Rh3 W1 (P6_3/mmc), r2SCAN structure
functional: DFT (PBEsol)
ballistic conductance per unit area across the (0001) plane: 0.781 ×10¹⁵ S/m²
ballistic conductance per unit area across the (10-10) plane: 0.647 ×10¹⁵ S/m²
ballistic conductance per unit area across the (11-20) plane: 0.642 ×10¹⁵ S/m²
ballistic conductance per unit area across the (10-11) plane: 0.796 ×10¹⁵ S/m²

α-cristobalite SiO2(101) with 2.4 OSiMe3 and 2.4 OH per nm², band of the symmetric C-H stretch of CH3 bonded to Si (12 modes per cell), 1.6 nm² cell
functional: rev-vdW-DF2
remark: such values missed their lab check in r2SCAN+rVV10; one of several forms of this termination
intensity-weighted band centre (harmonic): 2940 cm-1

bare W(110), reaction C2H5S* → C2H5* + S* at a full inhibitor layer of diethyl sulfide (bound by Et2S → C2H5S* + C2H5*; 2.7 per nm²), 1.48 nm² cell
functional: transition-state theory on rev-vdW-DF2//r²SCAN+rVV10
remark: r2SCAN+rVV10 missed its lab check on layers' densities and losses; the loss may only thin the layer; the product can fall back, so it assumes a further step that takes 1 s; the products may lie far above their lowest places
log10 of the net turnover frequency in s⁻¹ at 150 °C, neglecting competing reactions: 9.4
log10 of the net turnover frequency in s⁻¹ at 250 °C, neglecting competing reactions: 7.6
log10 of the net turnover frequency in s⁻¹ at 350 °C, neglecting competing reactions: 6.4
log10 of the net turnover frequency in s⁻¹ at 450 °C, neglecting competing reactions: 5.5

gas-phase reaction Ga(NH2) → Ga + NH2
functional: CCSD(T)//PBE0-D3(BJ)
remark: not checked against measurements
enthalpy of bond dissociation at 298 K: 357.8 kJ mol⁻¹

NH2/NH-terminated amorphous Si3N4 (4.3 NH2/nm², 4.3 NH/nm²), reaction N-H* + Hf(NMe2)4 → N-Hf(NMe2)3* + HNMe2 (Hf(NMe2)4 = tetrakis(dimethylamido)hafnium) at a full inhibitor layer of pivalic acid (bound by tBuCOOH + NH2* → C5H9O2* + NH3; 3.4 per nm²), 1.16 nm² cell
functional: rev-vdW-DF2//r²SCAN+rVV10
remark: not checked against measurements; from a constrained structure, not a true saddle; its edge-sharing tetrahedra may be unusually reactive; one patch of a glass that a learned potential made; the slab has a lower form
transition-state level, with the zero of energy at the separated reactants: 9.15 eV
E_TS − E_IS, with the adsorbed state as initial state (IS): 9.73 eV
shift of the transition-state energy by the inhibitor, inhibited less uninhibited surface, each at its best site: 9.78 eV

bare C54-TiSi2(001), tricarbonyl(1,3-cyclohexadiene)ruthenium adsorbed, 1.57 nm² cell
functional: transition-state theory on optB88-vdW//r²SCAN+rVV10
remark: not checked against measurements; includes a rearrangement of the surface; the adsorbed molecule has a nearly broken bond; the slab has a lower form
activation energy of non-dissociative desorption at 250 °C (Arrhenius): 2.92 eV
log10(k_des/s⁻¹) for molecular desorption at 150 °C: -13.2
log10(k_des/s⁻¹) for molecular desorption at 250 °C: -6.5
log10(k_des/s⁻¹) for molecular desorption at 350 °C: -2.0
log10(k_des/s⁻¹) for molecular desorption at 450 °C: 1.2

H–Si(111) (one H on each surface Si), ordered monolayer of the alkene C8H8 (Si-H* + R-CH=CH2 → Si-CH2CH2R*, R = phenyl), 5.21 molecules per nm², 2 per cell
functional: rev-vdW-DF2
remark: this kind of calculation missed its lab check; such tilts were far too large
mean chain tilt from the substrate normal: 8 deg

bixbyite In2O3 (Ia-3), C on O's site, charge -1, 1 unpaired electron
functional: DFT (PBEsol)
d(C–In) for the 4th nearest In atom: 2.33 Å
C–In stretching force constant for the 4th nearest In atom: 2.6 eV/Å²

loss of one H atom from adsorbed CHCHCHC to the Al/Ir-terminated IrAl(110) surface, leaving CHCHCC* and H*
functional: rev-vdW-DF2
remark: not checked against measurements
reaction energy at infinite separation of the adsorbed species: 0.03 eV

isolated He⁰–Co⁰ atom pair, lowest electronic state found, relative to the separate atoms
functional: scalar-relativistic r²SCAN
remark: not checked against measurements; r2SCAN's free Co atom has a configuration that isn't the lowest in CCSD(T)
interaction energy ΔE_int at 1.6 Å: 0.605 eV
interaction energy ΔE_int at 1.8 Å: 0.354 eV
interaction energy ΔE_int at 2 Å: 0.238 eV
interaction energy ΔE_int at 2.2 Å: 0.157 eV
interaction energy ΔE_int at 2.4 Å: 0.103 eV
interaction energy ΔE_int at 2.6 Å: 0.066 eV

polar orthorhombic (Pca21) ZrO2 with N on 6.25% of the anion sites and compensating vacancies on 3.12% of the O sites, stress-free, Zr32O58N4 cell
functional: DFT-LDA
remark: not checked against measurements; the polar phase is strongly distorted; a more distorted form of the stress-free polar phase is lower
cell length a: 5.160 Å
b: 5.041 Å
unit-cell dimension along the c axis: 5.060 Å

interstitial O in amorphous Ga-Zn oxide (Ga:Zn = 1:1), at a site where it rests at charge 0 as a peroxide ion, with O bonded to Zn at 1.96 Å, Zn at 1.98 Å, and O bonded to Ga at 1.91 Å, Zn at 2.17 Å, Fermi level at the conduction band minimum, against ½O2
functional: HISS
remark: a learned potential made the glass; not checked against measurements, and a related check on crystals missed; one site in one model
E^f (q = 0): 0.90 eV
E^f (q = -2): -2.45 eV

amorphous InGaZnO4 with 6.9 OH per nm², surface O atom (bonded to H and In, and to Al of the adsorbate; 0.2 Å above the adsorbate-free surface's top heavy atom) beside intact adsorbed AlMe2Cl, coverage 0.86 per nm²
functional: r²SCAN+rVV10
remark: one small patch, and a learned potential made the glass; the surface is metastable, as it has a lower form; a bond of the surface opens
O-H bond distance: 0.97 Å
O-In bond distance: 2.16 Å
bond length between surface O and adsorbate Al: 1.82 Å

Ge2Si≡Si• center near the interface of HfO2/SiO2 with Si0.75Ge0.25(001) coherently strained to Si, 0.6 Å into the Si0.75Ge0.25 from interface 4, the lower (001) face of Si0.75Ge0.25 against SiO2, total charge 0, reaction: Si• + H2O → Si-OH + H
functional: LC-ωPBE
remark: one path at one site in one model; the released atom ends up bonded, not free; may include a change elsewhere in the stack; not checked against measurements
forward energy barrier: 1.30 eV
reverse reaction barrier: 1.48 eV
total-energy change from initial to final state: -0.18 eV

non-crystalline In-Ga oxide of metal composition In:Ga = 3:1, In atom (bonded to 6 O; 3.57 Å from the defect) at interstitial H (charge -1; as H on metal; nearest metals In at 1.9 Å, In at 2.0 Å, Ga at 3.0 Å, In at 3.1 Å and In at 3.4 Å)
functional: HSE06 on r²SCAN geometries
remark: such values missed their lab check, which had only other elements; a learned potential made the glass; usually not the lowest form at this charge; includes a lasting rearrangement of the glass
¹¹⁵In quadrupolar coupling constant C_Q: -268 MHz

LaAlGe (lanthanum aluminum germanide) (I4_1md), r2SCAN structure
functional: r2SCAN meta-GGA
average carrier speed at the Fermi level: 4.57 ×10⁵ m/s